Computed values

At the r2SCAN, harmonic level, BaCdH4 (space group Pnma) shows a lowest zone-center optical phonon frequency from r2SCAN (imaginary modes shown as negative) of -38 cm⁻¹, a highest Γ-point phonon frequency without LO-TO splitting (r2SCAN) of 1514 cm⁻¹, an ω_min at cell-doubling q-points (r2SCAN, negative if imaginary) of -25 cm⁻¹, a largest-magnitude imaginary frequency in the r2SCAN phonon spectrum (shown as negative, 0 if none) of -38 cm⁻¹ and an upper limit of the r2SCAN phonon spectrum of 1529 cm⁻¹.